r²SCAN predicts that the Na8O18Si7 (0001) surface (R-3m, No. 166) (remark: may be polar) has a surface energy γ of 1.46 J/m². r²SCAN gives the (001) facet of tantalum gallium boride Ta4GaB (P4/mcc, No. 124) a surface energy γ of 2.88 J/m². r²SCAN gives the (21-30) facet of Hf-Pt-Al compound Hf6PtAl2 (P-62m, No. 189) a surface energy γ of 2.10 J/m². r²SCAN gives the (11-20) facet of titanium iron germanide TiFe6Ge6 (P6/mmm, No. 191) a surface energy γ of 1.58 J/m². r2SCAN+rVV10 gives the (211) facet of europium mercury oxide Eu3HgO (Pm-3m, No. 221) a surface energy γ of 0.86 J/m². r²SCAN predicts that the (02-21) facet of platinum germanide PtGe64 (R-3m, No. 166) has a surface energy γ of 1.07 J/m². r²SCAN gives the (221) facet of niobium boride Nb3B2 (P4/mbm, No. 127) a surface energy γ of 3.23 J/m². r²SCAN gives the (0001) facet of zirconium aluminum carbide Zr3Al4C6 (R-3m, No. 166) a surface energy γ of 1.19 J/m². RPBE gives the (01-1) facet of Cu-Ag compound Cu21Ag19 (P1, No. 1) a surface energy γ of 0.76 J/m². r2SCAN+rVV10 predicts that the antiperovskite BiCa3N (100) surface (Pm-3m, No. 221) (remark: may be polar) has a surface energy γ of 1.11 J/m². r²SCAN predicts that the B2CoFe4Si (211) surface (I4/mcm, No. 140) has a surface energy γ of 2.35 J/m². r2SCAN+rVV10 predicts that the (101) surface of Li4CuAgGe2 (I-42d) has a surface energy γ of 1.14 J/m².